Simulation summary

formula & symmetry & system & theory & remark & result & experiment \\
\hline
Hf2Co & I4/mcm, no. 140 & - & MACE-MPA-0 (machine-learned potential) & - & C44 31.25 GPa; ν_H 0.376 & - \\
Cu3AsSe4 & I-42m, no. 121 & applied [110]–[001] shear of +1.5% & HSE06 & doubtful & calculated band gap 0.4 eV & unstrained Cu3AsSe4 (I-42m): band gap 0.88 eV (298 K) \\